First-principles data

When Li4CaAs2 (P63/mmc) (temperature: 600, doping: 20) is calculated with r2SCAN's bands with HSE06's correction to the gap (with spin-orbit coupling), the calculated band gap with spin-orbit coupling, negative for an overlap is 1.32 eV.
When As2TeSe2 (R-3m) (temperature: 600, doping: 20) is calculated with DFT-r2SCAN, the calculated band gap with spin-orbit coupling, negative for an overlap is 0.11 eV.
We ran r2SCAN's bands with HSE06's correction to the gap (with spin-orbit coupling) on Na2PtH6 (Fm-3m) (temperature: 300, doping: 20) and found that its calculated band gap with spin-orbit coupling, negative for an overlap is 4.46 eV.
When Bi2Sb2Se3 (R-3m) (temperature: 300, doping: 20) is calculated with DFT-r2SCAN, the calculated band gap with spin-orbit coupling, negative for an overlap is 0.21 eV.
When barium platinum hydride (BaPtH6) (R-3m) (temperature: 600, doping: 21) is calculated with r2SCAN's bands with HSE06's correction to the gap (with spin-orbit coupling), the calculated band gap with spin-orbit coupling, negative for an overlap is 3.72 eV.
We ran r2SCAN's bands with HSE06's correction to the gap (with spin-orbit coupling) on rhombohedral CdUO4 (temperature: 600, doping: 20) and found that its calculated band gap with spin-orbit coupling, negative for an overlap is 3.36 eV.
When strontium iridium hydride (Sr2IrH5) (I4mm) (temperature: 600, doping: 20) is calculated with DFT-r2SCAN, the calculated band gap with spin-orbit coupling, negative for an overlap is 0.81 eV.
When HoZnBiO (P4/nmm) (temperature: 300, doping: 20) is calculated with DFT-r2SCAN (remark: 4f levels left out), the calculated band gap with spin-orbit coupling, negative for an overlap is -0.35 eV.
We ran r2SCAN's bands with HSE06's correction to the gap (with spin-orbit coupling) on SrNdON (P4/mmm) (temperature: 600, doping: 20) (remark: 4f levels left out) and found that its calculated band gap with spin-orbit coupling, negative for an overlap is 1.00 eV.
We ran r2SCAN's bands with HSE06's correction to the gap (with spin-orbit coupling) on 1T-Sc2CCl2 (temperature: 600, doping: 21) and found that its calculated band gap with spin-orbit coupling, negative for an overlap is 1.62 eV.